orthorhombic Au1 C2 N3 [Cmcm], +2.4% equibiaxial strain in (001); evGW@r2SCAN; calculated bandgap energy 4.96 eV